crystal, system, functional, remark, result
polar orthorhombic (Pca21) Hf0.5Zr0.5O2 with Y on 9.38% of the cation sites and V on 9.38% of the cation sites, "stress-free, one quasi-random Hf13Zr13Y3V3O64 cell, uniform polarization reversal with oxygen crossing the cation planes, through Pbcm", LDA, not checked against measurements; the polar phase is strongly distorted, "switching barrier 95.4 meV per formula unit; energy of the reversed state relative to the start, with the dopants left in place 12.6 meV per formula unit; spontaneous polarization (half the charge switched along c) 77.1 μC/cm²"
"nitrogen-doped polar orthorhombic Hf0.5Zr0.5O2 (space group Pca2_1), N on 3.12% of anion sites, compensating V_O on 1.56% of O sites", "(001) film under 0% biaxial strain, one quasirandom Hf16Zr16O61N2 supercell, lowest of the unconstrained polarization-reversal paths found, 32 f.u. reversed", r2SCAN+rVV10, not checked against measurements; the path passes a structure below both polar states, switching barrier 42.0 meV per formula unit